Crystal; Symmetry; Case; Theory; Lattice strain perpendicular to the (0001) planes [%]
Ti2PbC; P63/mmc; -0.75% biaxial strain in the (0001) plane; PBEsol; 0.401
Bi2Pt; P31m; (0001) biaxial strain, ε = +2.4%; PBE; -2.790
GaBP2; P3m1; +0.8% biaxial strain in the (0001) plane; PBEsol; -0.207
ZnCdCaS3; P3m1; (0001) biaxial strain, ε = +2%; PBE; -1.509
hexagonal Ta5Si3; -; (0001) biaxial strain, ε = -2%; PBE; 1.283
Zn4SSe2Te; P3m1; +0.8% biaxial strain in the (0001) plane; r²SCAN; -0.449
RuMo7N8; P-3m1; (0001) biaxial strain, ε = -1.5%; PBEsol; 0.876
In7P6As; R3m; (0001) biaxial strain, ε = -0.8%; PBEsol; 0.492
Al3ScZn2O8; R-3m; (0001) biaxial strain, ε = +0.8%; PBEsol; -0.469
WZrLi2O6; R3; (0001) biaxial strain, ε = -1.5%; PBEsol; 0.997
In2Sc2YN5; R3m; (0001) biaxial strain, ε = +1.5%; PBE; -0.778
Cd4SSeTe2; P3m1; +0.75% biaxial strain in the (0001) plane; r²SCAN; -0.656
MnTaB4; R3m; (0001) biaxial strain, ε = +2%; PBEsol; -0.992
ordered In0.5Ga0.5AlO3; R3; (0001) biaxial strain, ε = +0.8%; PBE; -0.499
TaWCo3Cu; R3m; +1% biaxial strain in the (0001) plane; LDA; -0.769
ordered TlGaS0.75Se1.25; P3m1; (0001) biaxial strain, ε = -1%; PBE+D3(BJ); 0.633
ordered WS0.25Se1.75; P3m1; (0001) biaxial strain, ε = +2%; PBE+D3(BJ); -0.719
ordered K0.5Li0.5NbO3; R3; (0001) biaxial strain, ε = -2%; PBE; 1.528
Li2GeTeO6; R3; (0001) biaxial strain, ε = +2%; PBE; -1.155
VInP2Br2; P-6m2; (0001) biaxial strain, ε = +1%; PBE+D3(BJ); -0.267
ordered RuGe0.75Si0.25; R3; (0001) biaxial strain, ε = -1.5%; r²SCAN; 0.924
PtRh5B6; R32; (0001) biaxial strain, ε = +0.5%; PBEsol; -0.768
ReZrS4; P-6m2; (0001) biaxial strain, ε = +1%; PBE+D3(BJ); -0.173
SnHfSSe3; P3m1; (0001) biaxial strain, ε = +1%; r2SCAN+D3(BJ); -0.609